DFT results

1. InAl<sub>3</sub>BAs<sub>5</sub> (space group R3m, rhombohedral): MACE-MPA-0 (machine-learned potential) (remark: without LO-TO splitting) highest optical phonon frequency at Γ 463 cm⁻¹
2. Sn<sub>2</sub>Si<sub>4</sub>C<sub>3</sub>Ge<sub>3</sub> (space group Pmm2, orthorhombic): MACE-MPA-0 (machine-learned potential) (remark: without LO-TO splitting) highest optical phonon frequency at Γ 640 cm⁻¹
3. TlNbO<sub>4</sub> (space group P2/c, monoclinic): SevenNet-0 (machine-learned potential) (remark: without LO-TO splitting) highest optical phonon frequency at Γ 732 cm⁻¹
4. TiAg2BeTe4 (space group Ama2): PET-MAD-S 1.6 (machine-learned potential) (remark: without LO-TO splitting) highest optical phonon frequency at Γ 404 cm⁻¹